{"compound": "Au2SnBi", "space_group": "Pmmn", "system": "(100) surface, 8.8 Å film", "method": "SevenNet-l3i5 (machine-learned potential)", "γ_surf [J/m²]": 0.4}